DFT results

Task: estimate the r2SCAN+rVV10 result for monoclinic Ag2Be2SnS5 (space group #5).
Answer: theoretical density 4.39 g/cm^3, E_hull (compound itself excluded from the hull) 96 meV per atom and cohesive energy Ec 3.89 eV/atom

Task: estimate the PBEsol result for orthorhombic BaHfAl (space group #59).
Answer: theoretical density 6.00 g/cm^3 and DOS at EF 0.93 per eV per atom

Q: What does r2SCAN give for orthorhombic CoZn2In (space group #65)?
A: The theoretical density is 7.49 g/cm^3, the E_hull (compound itself excluded from the hull) is 60 meV per atom, the cohesive energy Ec is 2.51 eV/atom and the DOS at EF is 0.17 per eV per atom.

Q: What does r2SCAN give for HfV2Co (space group P4mm)?
A: The theoretical density is 9.63 g/cm^3, the E_hull (compound itself excluded from the hull) is 52 meV per atom, the cohesive energy Ec is 5.26 eV/atom and the DOS at EF is 0.93 per eV per atom.

Task: estimate the r2SCAN+U result for trigonal Y2Mn2O5 (space group #164).
Answer: theoretical density 5.12 g/cm^3 and E_hull (compound itself excluded from the hull) 72 meV per atom

Q: What does r2SCAN+rVV10 give for tetragonal Zn2OTe (space group #92)?
A: The theoretical density is 6.03 g/cm^3, the E_hull (compound itself excluded from the hull) is 198 meV per atom and the cohesive energy Ec is 3.08 eV/atom.

Task: estimate the r2SCAN result for orthorhombic PtAu2MoO6 (space group #29) (no spin).
Answer: theoretical density 9.87 g/cm^3 and cohesive energy Ec 4.48 eV/atom

Task: estimate the r2SCAN result for tetragonal Mn2Co4SiAs (space group #123).
Answer: theoretical density 8.24 g/cm^3, E_hull (compound itself excluded from the hull) 23 meV per atom, cohesive energy Ec 4.46 eV/atom and DOS at EF 0.22 per eV per atom

Q: What does r2SCAN give for NaLiTi2H2F12 (space group P1)?
A: The theoretical density is 2.55 g/cm^3, the E_hull (compound itself excluded from the hull) is 41 meV per atom and the cohesive energy Ec is 4.60 eV/atom.

Task: estimate the r2SCAN+rVV10 result for AgCu2AsS4 (space group I-42m).
Answer: theoretical density 4.74 g/cm^3, E_hull (compound itself excluded from the hull) 26 meV per atom and cohesive energy Ec 3.59 eV/atom

Q: What does r2SCAN give for SrTiNb2N5 (space group C2/m)?
A: The theoretical density is 5.48 g/cm^3, the cohesive energy Ec is 6.18 eV/atom and the DOS at EF is 0.168 per eV per atom.

Q: What does r2SCAN+rVV10 give for monoclinic YBiIrO5 (space group #14)?
A: The theoretical density is 9.23 g/cm^3, the E_hull (compound itself excluded from the hull) is 120 meV per atom and the cohesive energy Ec is 5.51 eV/atom.